DFT results

formula  system  theory  remark  Ge 3d5/2 BE (vs. E_vac of the adsorbate-free surface, one-point calibration to experiment) [eV]  ΔBE(Ge 3d5/2) vs. the substrate peak [eV]
bare (100)-oriented germanium surface with asymmetric dimers in a primitive (2×2) pattern  surface Ge atom (bonded to 3 Ge, and to Al of the adsorbate; 0.3 Å below the adsorbate-free surface's top heavy atom; one of 2 alike) beside the adsorbed product of the step AlMe2* → AlMe* + Me* (earlier: AlMe3 monomer dissociates at its bond to Me), θ = 0.78 nm⁻²  PBEsol ΔSCF on r²SCAN+rVV10 geometries  its lab check passed, but had no case like this; a 3p hole stands in for the 3d one; the product may have lower forms  33.53  -0.30